Relaxed structures from a DFT study of these cases:
- C on O's site with added H near the interface of amorphous Al2O3 on bixbyite In2O3(001)
- C on O's site near the interface of amorphous Al2O3 on bixbyite In2O3(001)

They can include metastable forms and reference structures, such as a clean host or a free molecule. Learned potentials proposed many of the starting structures, and made any amorphous part.

A periodic cell (Al44CHIn48O137, charge +4, net moment 1 μB), relaxed in r2SCAN:
231
Lattice="10.1571 0 0 0 10.1571 0 0 0 26.5713" pbc="T T T"
O 6.697 4.107 0.05
O 2.153 4.547 0.172
O 3.922 9.364 0.307
In 0.192 4.989 0.887
In 2.67 7.7 0.884
In 0.237 9.766 0.998
In 7.977 2.706 1.098
In 5.305 5.381 1.133
In 7.624 7.716 1.105
In 5.305 0.513 1.235
In 2.774 2.757 1.158
O 9.348 1.205 2.016
O 1.229 6.382 2.089
O 6.352 9.08 2.092
O 4.273 3.988 2.255
O 4.014 6.748 2.281
O 8.872 4.141 2.42
O 6.782 6.287 2.446
O 9.101 8.618 2.431
O 1.743 9.104 2.369
O 3.721 1.288 2.552
O 6.565 1.718 2.578
O 1.493 3.577 2.627
In 2.703 5.209 3.246
In 7.873 0.091 3.259
In 10.051 2.645 3.55
In 0.513 7.722 3.584
In 5.538 7.74 3.563
In 4.991 2.616 3.74
In 2.69 0.082 3.921
In 7.878 5.233 3.93
O 1.361 1.633 4.75
O 6.526 3.702 4.736
O 4.043 8.676 4.724
O 8.822 1.242 4.779
O 1.785 6.288 4.837
O 9.152 6.786 4.768
O 6.824 9.187 4.802
O 3.736 4.078 5.008
O 6.37 6.487 5.144
O 9.334 4.009 5.194
O 1.282 9.062 5.175
O 4.119 1.317 5.309
In 2.605 2.646 6.078
In 7.898 2.684 6.058
In 5.324 4.993 6.081
In 2.709 7.713 6.137
In 7.793 7.783 6.139
In 5.259 9.91 6.144
In 0.164 0.451 6.156
In 0.188 5.573 6.173
O 6.498 1.31 7.013
O 1.464 4.061 7.246
O 9.193 9.114 7.151
O 4.072 6.224 7.271
O 6.845 4.213 7.404
O 1.739 1.297 7.547
O 8.736 6.348 7.522
O 3.63 9.104 7.512
O 9.144 1.742 7.6
O 1.275 6.892 7.575
O 6.403 8.718 7.582
In 7.783 0.107 8.367
In 6.062 2.676 8.552
In 2.455 5.476 8.569
In 0.473 2.719 8.777
In 4.866 7.8 8.756
In 9.876 7.784 8.762
In 2.501 0.012 9.007
In 7.75 5.311 9.091
C 4.103 3.048 9.247
H 3.804 4.009 9.693
O 9.039 3.662 9.841
O 6.702 1.215 9.908
O 3.673 2.053 9.868
O 6.372 6.839 9.861
O 1.269 8.699 9.897
O 8.686 9.21 9.939
O 1.592 4.175 10.038
O 3.587 6.506 9.993
O 1.218 1.332 10.329
O 6.352 4.074 10.257
O 9.142 6.452 10.329
O 4.015 9.345 10.273
In 7.758 2.73 11.314
In 5.221 5.616 11.335
In 7.693 7.793 11.337
In 0.057 9.995 11.344
In 5.178 0.5 11.426
In 0.036 4.932 11.377
In 2.657 7.901 11.38
In 2.413 2.656 11.593
O 4.018 4.047 12.125
O 1.192 6.483 12.341
O 6.253 9.119 12.263
O 9.129 1.393 12.376
O 6.352 1.841 12.594
O 6.764 6.358 12.627
O 8.67 4.137 12.67
O 4.008 6.913 12.69
O 9.061 8.772 12.667
O 1.642 9.257 12.67
O 3.583 1.316 12.804
O 1.22 3.737 12.865
In 2.678 5.341 13.417
In 7.644 0.141 13.477
In 4.885 2.792 13.871
In 0.373 7.748 13.866
In 9.879 2.752 14.025
In 5.463 7.753 14.007
In 7.826 5.34 14.219
In 2.493 0.097 14.348
O 3.778 4.294 14.803
O 8.878 7.011 14.907
O 6.938 8.976 14.902
O 4.113 9.087 15.003
O 5.766 1.264 15.141
O 1.015 1.467 15.11
O 6.664 3.595 15.077
O 8.629 1.167 15.2
O 2.078 6.354 15.238
O 6.042 6.15 15.281
O 9.29 4.213 15.405
O 1.056 8.971 15.445
Al 7.193 2.031 15.8
Al 7.972 8.113 15.976
Al 4.737 0.199 16.075
Al 10.104 0.212 16.139
O 3.3 1.224 16.261
Al 5.992 4.742 16.294
Al 3.053 4.968 16.305
O 1.584 3.936 16.448
Al 1.691 7.339 16.707
Al 1.873 2.153 16.782
Al 0.029 4.809 16.797
O 9.091 9.101 16.944
O 4.586 4.093 17.137
O 0.135 6.541 17.257
O 7.444 4.882 17.39
O 7.014 7.626 17.355
O 7.269 2.116 17.548
O 5.607 9.982 17.522
O 0.579 1.134 17.563
O 2.987 6.24 17.597
O 1.413 8.581 17.994
O 9.758 3.982 18.402
Al 7.449 6.314 18.405
Al 9.816 8.141 18.362
O 2.388 2.832 18.523
Al 7.991 3.491 18.453
Al 5.843 8.422 18.495
Al 4.114 3.237 18.602
Al 6.491 0.872 18.706
O 4.151 8.21 18.947
Al 0.704 0.731 19.303
Al 3.74 6.416 19.305
O 5.941 6.527 19.259
Al 2.55 8.772 19.306
O 4.972 1.839 19.372
O 8.755 6.961 19.445
Al 1.065 3.599 19.492
O 6.801 9.44 19.575
O 9.714 9.53 19.634
O 6.879 3.966 19.718
O 4.173 4.597 19.705
O 2.404 0.299 19.775
O 7.684 1.489 19.997
O 2.152 7.263 20.123
O 0.257 2.193 20.241
Al 5.864 5.306 20.61
Al 8.2 9.886 20.646
O 1.791 4.721 20.66
Al 3.906 1.02 20.756
Al 6.477 2.585 20.898
O 4.341 6.343 21.203
Al 8.463 6.815 21.246
Al 1.5 6.316 21.448
O 3.073 2.435 21.537
Al 3.595 4.235 21.492
O 5.539 1.211 21.704
Al 9.296 2.306 21.666
O 5.408 3.936 21.785
O 7.177 5.758 21.765
O 7.866 8.418 21.785
O 3.704 9.49 21.755
O 9.112 0.566 22.044
O 9.951 6.15 21.975
O 7.768 3.025 22.061
Al 3.955 7.74 22.172
O 0.196 3.381 22.655
O 2.326 7.292 22.748
Al 1.897 2.796 22.926
O 1.46 0.924 22.97
Al 6.837 4.229 23.057
O 2.814 4.467 23.092
Al 2.913 10.133 23.186
Al 6.959 8.333 23.32
Al 10.126 0.041 23.384
Al 5.707 1.164 23.437
Al 9.88 4.969 23.391
O 5.213 7.827 23.474
O 0.069 8.525 23.924
O 6.892 10.03 23.986
O 4.103 0.873 24.127
O 6.18 2.705 24.115
O 8.313 4.7 24.125
O 5.905 5.34 24.245
O 7.859 7.326 24.436
O 0.851 5.801 24.525
Al 1.715 7.606 24.462
O 2.522 9.237 24.61
O 1.779 2.977 24.711
O 9.499 1.011 24.801
Al 2.475 4.763 24.94
Al 4.904 6.681 24.858
Al 7.426 5.701 25.335
O 3.179 6.697 25.296
Al 9.393 7.748 25.347
Al 7.908 0.377 25.363
Al 0.521 2.146 25.576
O 4.306 4.428 25.602
Al 3.246 0.366 25.722
Al 5.514 3.044 25.687
O 6.028 6.804 26.293
O 0.869 7.995 26.279
O 8.577 9.147 26.29
O 6.899 1.324 26.421
O 4.289 1.902 26.465
O 9.698 3.211 26.527
O 8.802 6.312 26.506
O 1.634 1.056 26.55

A periodic cell (Al44CHIn48O137, charge +4, net moment 1 μB), relaxed in r2SCAN:
231
Lattice="10.1571 0 0 0 10.1571 0 0 0 26.5713" pbc="T T T"
O 6.688 4.098 0.055
O 2.144 4.542 0.166
O 3.91 9.354 0.302
In 0.185 4.968 0.907
In 2.657 7.697 0.895
In 0.224 9.768 1.006
In 7.966 2.697 1.109
In 5.289 5.374 1.136
In 7.612 7.707 1.107
In 5.286 0.506 1.234
In 2.755 2.752 1.153
O 9.337 1.204 2.037
O 1.221 6.375 2.093
O 6.335 9.072 2.092
O 4.248 3.985 2.257
O 3.998 6.737 2.286
O 8.854 4.135 2.428
O 6.765 6.28 2.445
O 9.083 8.615 2.432
O 1.726 9.102 2.369
O 3.687 1.284 2.532
O 6.535 1.713 2.576
O 1.456 3.579 2.611
In 7.848 0.089 3.254
In 2.683 5.191 3.269
In 10.034 2.655 3.588
In 0.493 7.707 3.579
In 5.516 7.733 3.566
In 4.943 2.605 3.737
In 2.658 0.097 3.922
In 7.856 5.225 3.933
O 6.481 3.685 4.732
O 4.018 8.673 4.717
O 8.767 1.249 4.789
O 1.349 1.659 4.789
O 9.135 6.782 4.769
O 6.803 9.19 4.807
O 1.754 6.271 4.851
O 3.687 4.071 5.033
O 6.371 6.473 5.135
O 9.256 4.002 5.212
O 1.248 9.054 5.153
O 4.085 1.288 5.271
In 0.1 0.422 6.113
In 7.803 2.669 6.086
In 5.319 4.968 6.064
In 2.676 7.73 6.128
In 7.776 7.78 6.134
In 5.236 9.921 6.139
In 2.635 2.606 6.193
In 0.15 5.559 6.184
O 6.373 1.347 7.095
O 4.131 6.308 7.183
O 9.166 9.099 7.154
O 1.261 4.011 7.298
O 6.806 4.208 7.444
O 1.578 1.192 7.521
O 8.739 6.363 7.528
O 3.615 9.124 7.506
O 9.011 1.708 7.605
O 1.329 6.828 7.597
O 6.386 8.721 7.575
In 7.712 0.11 8.369
C 3.746 3.097 8.4
In 2.648 5.315 8.358
In 0.373 2.614 8.694
In 5.911 2.749 8.666
In 4.853 7.805 8.731
In 9.922 7.788 8.741
In 2.524 0.063 8.983
In 7.777 5.317 9.076
O 3.547 2.236 9.361
O 6.374 6.852 9.842
O 6.656 1.256 9.933
O 9.183 3.688 9.889
O 3.578 6.476 9.95
O 1.275 8.756 9.894
O 8.689 9.239 9.927
O 1.781 4.467 10.218
O 1.243 1.423 10.321
O 6.446 4.091 10.278
O 9.15 6.473 10.33
O 4.021 9.386 10.263
H 2.451 5.032 10.65
In 7.795 2.725 11.315
In 5.249 5.624 11.293
In 7.703 7.81 11.314
In 2.673 7.916 11.345
In 0.076 10.017 11.323
In 5.213 0.503 11.432
In 10.153 4.974 11.441
In 2.522 2.651 11.512
O 4.04 4.058 12.075
O 6.271 9.117 12.264
O 9.155 1.395 12.368
O 1.209 6.495 12.357
O 6.394 1.844 12.617
O 6.781 6.362 12.616
O 1.664 9.276 12.648
O 8.673 4.127 12.695
O 4.016 6.906 12.658
O 9.077 8.784 12.651
O 3.625 1.323 12.76
O 1.264 3.709 12.807
In 2.693 5.339 13.425
In 7.668 0.138 13.482
In 4.922 2.784 13.874
In 0.376 7.774 13.855
In 9.928 2.755 14.012
In 5.481 7.743 13.986
In 7.83 5.342 14.227
In 2.51 0.096 14.336
O 3.784 4.262 14.786
O 8.891 7.013 14.898
O 6.95 8.967 14.899
O 4.135 9.091 14.972
O 5.791 1.258 15.145
O 1.04 1.464 15.103
O 6.684 3.592 15.085
O 8.655 1.162 15.195
O 2.127 6.341 15.249
O 6.039 6.138 15.275
O 9.315 4.209 15.393
O 1.071 8.973 15.429
Al 7.221 2.026 15.799
Al 7.986 8.11 15.975
Al 4.759 0.186 16.068
Al 10.121 0.207 16.133
O 3.32 1.212 16.247
Al 6.014 4.738 16.304
Al 3.073 4.952 16.303
O 1.6 3.923 16.438
Al 1.711 7.311 16.718
Al 1.895 2.143 16.779
Al 0.044 4.792 16.796
O 9.11 9.095 16.939
O 4.6 4.084 17.129
O 0.148 6.527 17.247
O 7.466 4.873 17.392
O 7.032 7.612 17.352
O 7.285 2.104 17.546
O 5.616 9.963 17.52
O 0.598 1.125 17.557
O 2.99 6.212 17.61
O 1.43 8.568 17.984
O 9.773 3.968 18.399
Al 7.475 6.307 18.408
Al 9.832 8.136 18.361
O 2.404 2.826 18.517
Al 8.005 3.474 18.461
Al 5.856 8.4 18.501
Al 4.13 3.231 18.601
Al 6.5 0.86 18.703
O 4.159 8.189 18.945
Al 0.715 0.727 19.3
Al 3.726 6.402 19.317
O 5.973 6.527 19.267
Al 2.562 8.765 19.304
O 4.982 1.829 19.365
O 8.78 6.956 19.444
Al 1.081 3.591 19.492
O 6.814 9.431 19.571
O 9.727 9.525 19.628
O 6.887 3.957 19.715
O 4.188 4.591 19.701
O 2.416 0.293 19.765
O 7.693 1.484 19.991
O 2.149 7.259 20.121
O 0.267 2.186 20.237
Al 5.875 5.302 20.609
Al 8.211 9.878 20.645
O 1.806 4.72 20.65
Al 3.914 1.014 20.755
Al 6.485 2.578 20.899
O 4.343 6.339 21.197
Al 8.471 6.809 21.247
O 3.077 2.429 21.53
Al 3.604 4.226 21.493
Al 1.504 6.31 21.451
O 5.544 1.204 21.7
Al 9.302 2.299 21.664
O 3.706 9.482 21.749
O 5.415 3.93 21.782
O 7.186 5.75 21.764
O 7.872 8.411 21.783
O 9.119 0.559 22.038
O 9.956 6.14 21.972
O 7.774 3.016 22.062
Al 3.959 7.733 22.174
O 0.201 3.379 22.645
O 2.328 7.288 22.745
Al 1.899 2.789 22.925
O 1.46 0.918 22.962
Al 6.84 4.219 23.063
O 2.817 4.458 23.088
Al 2.911 10.124 23.18
Al 6.963 8.325 23.321
Al 10.126 0.034 23.385
Al 5.706 1.155 23.437
Al 9.88 4.962 23.391
O 5.217 7.818 23.472
O 0.065 8.518 23.923
O 6.892 10.023 23.983
O 4.099 0.866 24.119
O 6.179 2.697 24.114
O 8.315 4.691 24.128
O 5.908 5.33 24.245
O 7.861 7.317 24.437
O 0.853 5.796 24.517
Al 1.713 7.598 24.463
O 2.518 9.23 24.604
O 1.77 2.973 24.707
O 9.492 1.008 24.794
Al 2.471 4.761 24.938
Al 4.904 6.67 24.857
Al 7.426 5.692 25.34
O 3.178 6.686 25.286
Al 7.904 0.373 25.363
Al 9.391 7.742 25.353
Al 0.511 2.143 25.574
O 4.301 4.417 25.6
Al 3.237 0.36 25.72
Al 5.512 3.033 25.689
O 6.023 6.794 26.293
O 0.868 7.989 26.277
O 8.573 9.144 26.291
O 6.891 1.319 26.419
O 1.621 1.048 26.544
O 4.277 1.895 26.459
O 9.685 3.2 26.53
O 8.799 6.305 26.511

A periodic cell (Al44CHIn48O137, charge +3), relaxed in r2SCAN:
231
Lattice="10.1571 0 0 0 10.1571 0 0 0 26.5713" pbc="T T T"
O 6.594 3.992 0.121
O 1.99 4.502 0.25
O 3.893 9.402 0.313
In 0.075 4.996 0.861
In 2.686 7.707 0.852
In 0.229 9.757 1.019
In 7.923 2.657 1.091
In 5.29 5.359 1.11
In 7.577 7.704 1.068
In 5.301 0.523 1.192
In 2.736 2.746 1.173
O 9.355 1.181 2.08
O 1.175 6.34 2.105
O 6.312 9.056 2.092
O 4.239 3.98 2.232
O 3.993 6.74 2.261
O 8.864 4.11 2.438
O 9.065 8.588 2.432
O 1.726 9.079 2.394
O 3.701 1.267 2.528
O 6.769 6.271 2.451
O 6.548 1.695 2.592
O 1.577 3.431 2.836
In 7.827 0.058 3.231
In 2.675 5.204 3.203
In 10.016 2.627 3.598
In 0.476 7.676 3.57
In 5.515 7.71 3.556
In 4.984 2.62 3.688
In 2.699 0.059 3.923
In 7.848 5.202 3.933
O 4.029 8.644 4.721
O 8.73 1.237 4.786
O 6.515 3.659 4.77
O 9.123 6.754 4.787
O 6.811 9.169 4.819
O 3.773 4.162 4.922
O 1.747 6.233 4.852
O 1.328 1.572 4.973
O 4.106 1.289 5.231
O 9.272 3.973 5.242
O 6.343 6.45 5.157
O 1.255 9.008 5.171
In 10.156 0.313 6.031
In 2.676 2.774 5.966
In 7.845 2.666 6.146
In 5.337 4.934 6.117
In 2.703 7.641 6.116
In 5.258 9.932 6.146
In 0.155 5.536 6.19
In 7.742 7.735 6.154
O 6.509 1.313 7.14
O 9.147 9.051 7.164
O 1.376 3.938 7.259
O 4.08 6.186 7.269
O 3.611 9.042 7.448
O 6.777 4.138 7.508
O 8.714 6.319 7.542
O 9.327 1.637 7.587
O 1.287 6.797 7.601
O 6.38 8.713 7.592
O 3.989 2.781 7.721
In 7.763 0.093 8.408
In 2.539 5.37 8.545
C 3.278 2.122 8.714
In 4.85 7.782 8.749
In 5.883 2.697 8.768
In 9.908 7.755 8.771
H 2.417 2.727 8.912
In 0.33 2.81 8.868
In 2.574 0.013 8.955
In 7.708 5.334 9.118
O 1.301 8.753 9.85
O 4.035 2.134 9.904
O 8.987 3.732 9.895
O 6.375 6.875 9.875
O 8.724 9.209 9.937
O 6.796 1.243 9.968
O 1.593 4.234 10.047
O 3.59 6.485 9.989
O 1.184 1.43 10.307
O 6.349 4.118 10.309
O 9.148 6.476 10.35
O 4.048 9.305 10.253
In 5.216 5.648 11.34
In 7.697 7.833 11.347
In 0.078 10.056 11.326
In 5.16 0.55 11.389
In 7.749 2.773 11.373
In 0.058 4.985 11.418
In 2.672 7.92 11.36
In 2.555 2.745 11.488
O 4.061 4.103 12.187
O 6.252 9.168 12.254
O 9.139 1.432 12.39
O 1.212 6.526 12.367
O 6.347 1.865 12.619
O 6.775 6.394 12.639
O 1.659 9.299 12.632
O 8.7 4.178 12.696
O 4.011 6.947 12.695
O 9.074 8.824 12.657
O 3.588 1.356 12.795
O 1.276 3.746 12.817
In 2.698 5.364 13.443
In 7.639 0.178 13.473
In 4.893 2.806 13.895
In 0.378 7.809 13.856
In 9.936 2.786 14.01
In 5.478 7.778 14.002
In 7.841 5.368 14.236
In 2.511 0.14 14.322
O 3.796 4.303 14.83
O 8.902 7.039 14.906
O 6.958 8.993 14.897
O 4.128 9.122 14.988
O 1.045 1.511 15.117
O 6.693 3.616 15.091
O 8.657 1.184 15.2
O 5.797 1.284 15.153
O 6.053 6.166 15.292
O 2.128 6.371 15.266
O 9.325 4.232 15.404
O 1.066 9.03 15.412
Al 7.228 2.05 15.806
Al 7.995 8.139 15.975
Al 4.755 0.22 16.074
Al 10.123 0.242 16.129
O 3.328 1.251 16.26
Al 6.018 4.758 16.31
Al 3.087 4.971 16.331
O 1.609 3.953 16.464
Al 1.733 7.318 16.742
Al 1.899 2.169 16.79
Al 0.052 4.815 16.808
O 9.119 9.119 16.941
O 4.62 4.096 17.157
O 0.164 6.548 17.261
O 7.48 4.894 17.398
O 7.043 7.637 17.352
O 5.632 9.991 17.514
O 0.606 1.143 17.564
O 7.306 2.119 17.553
O 3.02 6.235 17.626
O 1.447 8.589 17.986
O 9.786 3.99 18.413
Al 7.478 6.33 18.41
Al 9.842 8.159 18.358
O 2.417 2.84 18.531
Al 8.02 3.495 18.46
Al 5.865 8.432 18.483
Al 4.145 3.236 18.622
Al 6.517 0.876 18.709
O 4.179 8.22 18.94
O 5.952 6.514 19.24
Al 0.73 0.736 19.306
Al 3.791 6.422 19.327
Al 2.58 8.777 19.31
O 4.992 1.825 19.375
O 8.785 6.985 19.437
Al 1.099 3.606 19.509
O 6.827 9.437 19.563
O 9.739 9.535 19.632
O 6.892 3.939 19.712
O 4.203 4.593 19.724
O 2.428 0.301 19.782
O 7.703 1.477 20.005
O 2.182 7.269 20.116
O 0.279 2.196 20.236
Al 5.902 5.294 20.61
O 1.827 4.729 20.67
Al 8.215 9.883 20.655
Al 3.939 1.017 20.773
Al 6.508 2.576 20.918
O 4.38 6.354 21.203
Al 8.505 6.835 21.246
Al 1.544 6.329 21.446
O 3.103 2.436 21.542
Al 3.635 4.229 21.522
O 5.564 1.211 21.722
Al 9.34 2.298 21.677
O 7.256 5.731 21.698
O 5.45 3.933 21.791
O 7.855 8.418 21.786
O 3.736 9.48 21.761
O 9.148 0.555 22.038
O 9.999 6.173 21.967
O 7.805 2.999 22.077
Al 4.002 7.728 22.213
O 0.246 3.388 22.63
O 2.364 7.285 22.754
Al 1.935 2.798 22.95
O 1.481 0.932 22.956
Al 6.912 4.232 23.063
O 2.852 4.452 23.127
Al 2.929 10.132 23.181
Al 6.922 8.311 23.33
Al 0.001 0.035 23.383
Al 9.953 4.978 23.374
Al 5.718 1.175 23.466
O 5.205 7.756 23.526
O 0.122 8.523 23.915
O 6.885 10.017 23.984
O 4.097 0.897 24.113
O 8.417 4.689 24.12
O 6.085 5.371 24.15
O 6.175 2.713 24.152
O 7.94 7.373 24.397
O 0.882 5.815 24.535
Al 1.752 7.619 24.463
O 2.517 9.268 24.612
O 1.758 2.978 24.734
O 9.503 0.989 24.789
Al 4.861 6.398 24.878
Al 2.452 4.754 25.047
Al 7.482 5.788 25.206
Al 9.446 7.757 25.344
Al 7.925 0.321 25.359
O 3.149 6.759 25.357
Al 0.49 2.144 25.592
Al 5.356 3.217 25.614
O 4.239 4.601 25.633
Al 3.235 0.4 25.718
O 6.064 6.753 26.262
O 0.876 8.011 26.301
O 8.614 9.112 26.292
O 4.261 1.944 26.428
O 6.964 1.149 26.514
O 9.627 3.164 26.541
O 8.798 6.316 26.477
O 1.605 1.058 26.565

A periodic cell (Al44CHIn48O137, charge +3), relaxed in r2SCAN:
231
Lattice="10.1571 0 0 0 10.1571 0 0 0 26.5713" pbc="T T T"
O 1.602 1.068 0.016
O 6.617 4.04 0.068
O 1.978 4.47 0.294
O 3.909 9.426 0.285
In 0.059 5.058 0.807
In 2.699 7.742 0.805
In 7.93 2.681 1.036
In 0.214 9.756 1.021
In 5.312 5.391 1.093
In 7.566 7.732 1.077
In 5.319 0.54 1.161
In 2.756 2.746 1.2
O 9.32 1.192 2.035
O 1.153 6.344 2.108
O 6.31 9.084 2.107
O 4.266 3.987 2.155
O 4.018 6.801 2.226
O 1.731 9.027 2.35
O 8.887 4.131 2.423
O 9.066 8.605 2.443
O 3.713 1.284 2.48
O 6.601 1.718 2.537
O 6.777 6.283 2.459
O 1.701 3.449 3.113
In 2.725 5.333 3.161
In 7.836 0.072 3.272
In 9.924 2.61 3.561
In 5.113 2.677 3.617
In 0.47 7.685 3.603
In 5.536 7.731 3.588
In 2.734 10.115 3.839
In 7.866 5.219 3.949
O 1.185 1.303 4.543
O 3.93 4.334 4.738
O 8.672 1.259 4.849
O 6.572 3.697 4.789
O 9.1 6.774 4.791
O 4.012 8.613 4.766
O 6.771 9.199 4.831
O 1.739 6.225 4.887
O 4.148 1.323 5.066
In 2.536 2.81 5.064
O 6.357 6.483 5.177
O 1.233 8.961 5.228
O 9.299 3.952 5.29
In 0.078 0.411 6.115
In 5.303 5.005 6.125
In 7.762 2.666 6.221
In 0.111 5.567 6.192
In 2.648 7.68 6.197
In 7.737 7.791 6.177
In 5.185 9.975 6.155
C 2.225 2.826 7.149
O 6.277 1.365 7.2
O 9.145 9.101 7.177
O 4 6.218 7.312
O 1.317 3.911 7.473
O 8.651 6.308 7.537
O 3.553 9.182 7.522
O 1.677 1.583 7.576
O 9.082 1.681 7.645
O 6.548 4.104 7.586
O 1.218 6.771 7.633
O 6.34 8.739 7.592
H 3.154 2.981 7.738
In 7.696 0.126 8.418
In 2.464 5.434 8.666
In 4.822 7.827 8.786
In 9.877 7.795 8.795
In 5.665 2.636 8.883
In 0.283 2.655 8.981
In 2.657 0.199 9.104
In 7.665 5.303 9.125
O 3.963 1.855 9.824
O 8.985 3.73 9.923
O 6.357 6.868 9.873
O 1.307 8.785 9.853
O 8.688 9.219 9.947
O 6.799 1.257 10
O 3.589 6.491 10.035
O 1.62 4.167 10.087
O 6.31 4.096 10.335
O 9.136 6.458 10.339
O 4.06 9.244 10.312
O 1.247 1.357 10.364
In 7.687 7.827 11.348
In 5.151 0.565 11.395
In 2.642 2.729 11.411
In 7.736 2.763 11.387
In 0.061 4.957 11.417
In 5.221 5.659 11.368
In 2.658 7.922 11.382
In 0.077 10.007 11.352
O 4.09 4.087 12.186
O 6.249 9.168 12.261
O 9.152 1.414 12.379
O 1.202 6.504 12.362
O 6.783 6.392 12.648
O 6.359 1.857 12.654
O 8.706 4.164 12.707
O 4 6.933 12.721
O 9.072 8.792 12.676
O 1.65 9.271 12.677
O 3.59 1.35 12.823
O 1.307 3.699 12.793
In 2.684 5.33 13.43
In 7.643 0.169 13.473
In 4.889 2.797 13.909
In 0.387 7.777 13.878
In 9.958 2.775 13.998
In 5.472 7.782 14.009
In 7.846 5.359 14.243
In 2.516 0.136 14.333
O 3.802 4.316 14.832
O 8.9 7.03 14.925
O 6.954 8.995 14.905
O 4.124 9.116 15.014
O 1.044 1.49 15.129
O 6.694 3.617 15.098
O 8.66 1.177 15.199
O 5.791 1.288 15.18
O 6.06 6.173 15.297
O 2.093 6.363 15.252
O 9.336 4.22 15.404
O 1.08 8.997 15.449
Al 7.234 2.05 15.806
Al 7.987 8.137 15.98
Al 4.752 0.22 16.09
Al 10.122 0.234 16.139
O 3.326 1.252 16.282
Al 6.011 4.761 16.307
Al 3.077 4.986 16.324
O 1.613 3.951 16.47
Al 1.716 7.356 16.715
Al 1.894 2.167 16.797
Al 0.057 4.823 16.804
O 9.113 9.118 16.949
O 4.613 4.107 17.158
O 0.163 6.556 17.267
O 7.475 4.899 17.397
O 7.038 7.641 17.362
O 5.626 9.99 17.53
O 0.598 1.145 17.573
O 7.313 2.118 17.557
O 3.016 6.26 17.608
O 1.438 8.597 18.003
O 9.785 3.997 18.412
Al 7.474 6.332 18.413
Al 9.839 8.155 18.364
O 2.411 2.838 18.539
Al 8.019 3.503 18.453
Al 5.86 8.433 18.494
Al 4.138 3.239 18.615
Al 6.519 0.878 18.711
O 4.175 8.222 18.958
O 5.949 6.519 19.248
Al 0.723 0.735 19.31
Al 3.778 6.424 19.315
Al 2.575 8.78 19.319
O 4.992 1.835 19.377
O 8.782 6.98 19.446
Al 1.091 3.606 19.506
O 6.822 9.439 19.573
O 9.733 9.534 19.643
O 6.891 3.944 19.709
O 4.192 4.599 19.716
O 2.423 0.306 19.788
O 7.701 1.478 20.013
O 2.177 7.27 20.127
O 0.274 2.198 20.241
Al 5.893 5.294 20.604
O 1.815 4.728 20.674
Al 8.21 9.883 20.658
Al 3.931 1.026 20.767
Al 6.5 2.579 20.911
O 4.364 6.342 21.209
Al 8.498 6.832 21.25
Al 1.532 6.327 21.449
O 3.098 2.444 21.541
Al 3.626 4.241 21.517
O 5.555 1.212 21.716
Al 9.327 2.3 21.673
O 7.243 5.733 21.703
O 5.44 3.935 21.783
O 7.85 8.417 21.788
O 3.725 9.476 21.759
O 9.136 0.559 22.046
O 9.991 6.171 21.983
O 7.796 3.007 22.075
Al 3.984 7.726 22.203
O 0.236 3.381 22.645
O 2.349 7.284 22.765
O 1.478 0.933 22.95
Al 1.931 2.798 22.944
Al 6.9 4.245 23.05
O 2.84 4.455 23.129
Al 2.921 10.128 23.177
Al 6.906 8.314 23.322
Al 10.156 0.04 23.38
Al 9.943 4.971 23.383
Al 5.71 1.183 23.457
O 5.186 7.764 23.522
O 0.106 8.523 23.909
O 6.877 10.023 23.973
O 4.091 0.896 24.102
O 6.16 2.726 24.136
O 8.401 4.697 24.122
O 6.064 5.378 24.144
O 7.919 7.377 24.394
Al 1.734 7.629 24.467
O 0.875 5.789 24.564
O 2.491 9.285 24.62
O 1.773 2.967 24.739
O 9.509 0.992 24.794
Al 4.844 6.415 24.866
Al 2.443 4.735 25.052
Al 7.457 5.787 25.207
Al 7.92 0.331 25.34
Al 9.417 7.775 25.335
O 3.135 6.781 25.369
Al 0.498 2.146 25.597
Al 5.348 3.245 25.592
O 4.221 4.621 25.628
Al 3.235 0.43 25.707
O 6.05 6.783 26.251
O 0.851 8.005 26.292
O 8.595 9.125 26.29
O 4.262 1.967 26.403
O 6.955 1.18 26.472
O 9.641 3.197 26.522
O 8.77 6.34 26.474
